First-principles data

| compound | system | method | remark | result |
|---|---|---|---|---|
| SiFCH3* -> SiCH3* + F* on δ-Ni2Si(100) with Ni termination, in the b < a < c setting | - | RPBE//rev-vdW-DF2 | not checked against measurements | reaction energy (each species adsorbed separately) 0.19 eV |
| a-SiO2 (4.1 OH/nm²) | reaction [C4H10O2Si]H* + HfCp(NMe2)3 → [C4H10O2Si]Hf(C5H5)(NMe2)2* + HNMe2 (HfCp(NMe2)3 = (cyclopentadienyl)tris(dimethylamido)hafnium) at a full inhibitor layer of butyltrihydroxysilane (bound by Si(nBu)(OH)3 + H* → SiC4H11O2* + H2O; 2.8 per nm²), 1.45 nm² cell | HSE06-D3(BJ)//r2SCAN+rVV10 | not checked against measurements; one patch of a glass that a learned potential made; the slab has a lower form | reaction energy (from the separated reactants to the adsorbed products) -1.70 eV; reaction energy (from the separated reactants to the separated products) -1.16 eV |